When a sheet of ScGeSe3 [Cmc21] (1 layer) is calculated with PET-OMat-S (machine-learned potential) (remark: doubtful: it includes the strain energy of another functional's geometry), the ΔHf is -0.90 eV/atom. When Zr4CoGa [P4/mcc] is calculated with HSE06 (remark: doubtful: it includes the strain energy of another functional's geometry), the ΔHf is -0.24 eV/atom. When YSc2S3 [P-3m1] is calculated with PBEsol, the ΔHf is -2.06 eV/atom. We ran PBEsol on SnSi7C8 [Pmm2] and found that its ΔHf is -0.09 eV/atom. We ran vdW-DF-cx on Cs2KRbTe6 [Cm] and found that its ΔHf is -0.86 eV/atom. When a 2D form of HfTi2Te6 [P-31m] (layer count 1) is calculated with SCAN+rVV10 (remark: doubtful: it includes the strain energy of another functional's geometry), the ΔHf is -0.70 eV/atom. We ran PBEsol on Ca2RuAlO6 [Fm-3m] (remark: not the ground state; doubtful) and found that its ΔHf is -2.37 eV/atom. We ran LDA on BaSrCuGe [R3m] (remark: doubtful: it includes the strain energy of another functional's geometry) and found that its ΔHf is -0.35 eV/atom. When CsSrSbBr6 [P312] is calculated with PET-MAD-S 1.6 (machine-learned potential), the ΔHf is -1.70 eV/atom. When Al4Te4BrClI2 [P1] is calculated with rev-vdW-DF2, the ΔHf is -0.79 eV/atom. We ran HSE06 on Ba3LaO4 [I4/mmm] (remark: doubtful: it includes the strain energy of another functional's geometry) and found that its ΔHf is -2.60 eV/atom. When V2Se3 [P21/m] is calculated with r2SCAN, the ΔHf is -0.83 eV/atom. We ran r2SCAN on Mg3RuPd2In3 [P-62m] and found that its ΔHf is -0.38 eV/atom. We ran rev-vdW-DF2 on PdPtSe2O6 [P-1] and found that its ΔHf is -0.68 eV/atom. When Y5AgSeS3 [Cm] is calculated with PBEsol, the ΔHf is -1.71 eV/atom. We ran SCAN+rVV10 on ScPt2Zn [I-4m2] (remark: doubtful: it includes the strain energy of another functional's geometry) and found that its ΔHf is -1.04 eV/atom.